Formula, System, Functional, Remark, Distance between the nitrogen solute and its closest silicon neighbor [angstrom], Distance between the nitrogen solute and its closest iridium neighbor [angstrom], Bader partial charge of the N impurity atom [e], "Atomic magnetic moment of the N solute, Hirshfeld partitioning [Bohr magnetons]", N solute Voronoi volume [Å^3]
interfacial N in the Ir(111)/Si3N4(0001) coincidence interface (beta polymorph of Si3N4), "most stable site, solute coverage 1 atom per 1.60 nm², 25:3 coincidence cell, 30° rotation, Si3N4 strained 3.2% and 3.2%", r2SCAN, "an idealized interface, with no sites tried inside the Si3N4", 1.71, 1.90, -1.36, 0.00, 13.1